DFT results

MnTlCs<sub>2</sub>Cl<sub>6</sub> [Fm-3m], neutral Mn-site vacancy, 40-atom supercell, elemental reference states by SevenNet-l3i5 (machine-learned potential) → defect formation enthalpy ΔH<sub>f</sub> 3.1 eV
Ga<sub>3</sub>Re (100) [P4<sub>2</sub>/mnm], slab thickness = 12.9 Å by PBEsol → N(E) within ~0.2 eV of E<sub>F</sub> 0.512 states/eV per atom
Cu<sub>2</sub>NiFe (110) [P4mm], slab thickness = 3.5 Å by r2SCAN → mean NN distance 2.394 Å, distance between the top and bottom atomic planes of the slab 1.750 Å, minimum interatomic distance 2.347 Å
Nb<sub>2</sub>Ta<sub>8</sub>Zr [C2/m] by PET-MAD-S 1.6 (machine-learned potential) → bulk modulus B 122 GPa
Na2Li2HfO4 [P-1] by r2SCAN → onset energy of strong light absorption (abs. coeff. 10/μm) 4.778 eV, reflectance at 589 nm 8.114 %, n at 589 nm 1.797, Im(ñ) at 589 nm 0.000, n at 193 nm 1.981, Im(ñ) at 193 nm 0.505
SrPd2Ga [P63/mmc] by r2SCAN → cell volume per atom 22 Å3/atom
NiPd<sub>2</sub> (110) [Immm], slab thickness = 10.8 Å by r2SCAN → magnetic moment 0.5 μB per atom
Ni<sub>2</sub>MnRhSe<sub>8</sub> [C2/m] by SOGGA11 (remark: not the ground state) → magnetic moment 0.2 μB per atom
W<sub>2</sub>Ca<sub>2</sub>N<sub>5</sub> (001) [C2/m], slab thickness = 22.8 Å by PBEsol → γ<sub>surf</sub> 0.8 J m-2
MoW<sub>3</sub>TaN<sub>5</sub> [P3m1], O on the N site (site 1 of 5), on 1 of 20 sublattice sites by r2SCAN+D3(BJ)-ATM → N(E) within ~0.4 eV of E<sub>F</sub> 0.393 states/eV per atom
9R-BaRuO3 [R-3m], Sn substituting for Ru (site 2 of 2), 1 in 6 by r2SCAN → substitution energy E<sub>sub</sub> -1.0 eV
ordered InP<sub>0.5</sub>As<sub>0.25</sub>Sb<sub>0.25</sub> [I-4], Se on the P site (site 1 of 2), on 1 of 10 sublattice sites by r2SCAN (remark: doubtful) → substitution energy E<sub>sub</sub> -0.2 eV
TaV5W6, (001) film, about 13 Å thick ({110} on the underlying cubic axes), with Nb for the outermost V by PBEsol → workfunction 4.8 eV
RhHf<sub>5</sub>Sb<sub>2</sub> (101) [I4/mcm], slab thickness = 7.3 Å by r2SCAN → calculated electronic band gap 0.0 eV
TaHf<sub>3</sub>S<sub>2</sub>Te<sub>5</sub>Se [Pm] by r2SCAN+D3(BJ) → calculated electronic band gap 0.0 eV
Al<sub>2</sub>B<sub>2</sub>N<sub>3</sub>As [Cm] by r2SCAN → formation enthalpy -0.7 eV/atom
D019 InNi<sub>3</sub>, Au on the In site, on 1 of 6 sublattice sites by PBEsol → substitution energy E<sub>sub</sub> 0.9 eV
CuPt<sub>7</sub> [Fm-3m] by PBEsol → N(E) within ~0.4 eV of E<sub>F</sub> 1.156 states/eV per atom
InCuTe<sub>2</sub> [I-42d], W on the In site, on 1 of 8 sublattice sites by r2SCAN+rVV10 → total magnetization of the cell 1 μB, largest atomic spin magnetic moment 0.738 μB
Ni<sub>4</sub>IrSc<sub>5</sub> [P4/mmm] by PBEsol → N(E) within ~0.2 eV of E<sub>F</sub> 0.608 states/eV per atom
BiMgBaH (100) [P4/nmm], slab thickness = 9.4 Å by HISS → IP 3.7 eV
Sn<sub>4</sub>AuRb<sub>3</sub> (100) [Pmmn], slab thickness = 10.6 Å by HSE06 → IP 3.2 eV
β-MoSi<sub>2</sub> [P6<sub>2</sub>22] by vdW-DF3-opt1 → formation enthalpy -0.5 eV/atom [experiment: MoSi2 (I4/mmm): formation enthalpy = -31.48 kcal/mol (298 K)]
ordered Sr<sub>0.5</sub>Ca<sub>0.5</sub>Ga (110) [Amm2], slab thickness = 9.1 Å by HSE06 → workfunction 3.0 eV